{"formula": "cubic RhCr₄CuSe₈", "sg": "F4̄3m", "xc": "r2SCAN meta-GGA", "density of electronic states at εF [per eV per atom]": 0.29}
{"formula": "VFeSb", "sg": "P-3m1", "xc": "r2SCAN meta-GGA", "density of electronic states at εF [per eV per atom]": 0.28}
{"formula": "Sr4CdZn", "sg": "P4/mmm", "xc": "r2SCAN meta-GGA", "density of electronic states at εF [per eV per atom]": 0.53}
{"formula": "hexagonal RhBa₂", "sg": "P6₃mc", "xc": "r²SCAN+rVV10", "density of electronic states at εF [per eV per atom]": 0.47}
{"formula": "VFePd14", "sg": "P4/mmm", "xc": "r2SCAN meta-GGA", "density of electronic states at εF [per eV per atom]": 0.91}
{"formula": "rock salt neptunium nitride", "xc": "r2SCAN meta-GGA", "density of electronic states at εF [per eV per atom]": 0.61}
{"formula": "orthorhombic Mg₃CaBa₄", "sg": "Pmmm", "xc": "r2SCAN meta-GGA", "density of electronic states at εF [per eV per atom]": 0.78}
{"formula": "orthorhombic GaZnMn₂", "sg": "Pmmn", "xc": "r2SCAN meta-GGA", "density of electronic states at εF [per eV per atom]": 0.50}
{"formula": "MoNiAsO", "sg": "Pmmn", "xc": "r2SCAN meta-GGA", "density of electronic states at εF [per eV per atom]": 0.40}
{"formula": "BaSrAu", "sg": "I4mm", "xc": "r²SCAN+rVV10", "density of electronic states at εF [per eV per atom]": 0.72}
{"formula": "triclinic CuEuK₂Cl₆", "sg": "P1̄", "xc": "r²SCAN+U+rVV10", "density of electronic states at εF [per eV per atom]": 0.41}
{"formula": "tetragonal PtZr₄Si", "sg": "P4/mcc", "xc": "r2SCAN meta-GGA", "density of electronic states at εF [per eV per atom]": 0.64}
{"formula": "rhombohedral RhBa₆P", "sg": "R3̄", "xc": "r2SCAN meta-GGA", "density of electronic states at εF [per eV per atom]": 0.52}
{"formula": "monoclinic FeNi₂Se₆", "sg": "C2/m", "xc": "r²SCAN+rVV10", "density of electronic states at εF [per eV per atom]": 0.28}
{"formula": "orthorhombic Ce₂RbSe₆", "sg": "Immm", "xc": "r²SCAN+rVV10", "density of electronic states at εF [per eV per atom]": 0.70}
{"formula": "tetragonal BiPt₅Ni", "sg": "P4/mmm", "xc": "r2SCAN meta-GGA", "density of electronic states at εF [per eV per atom]": 0.63}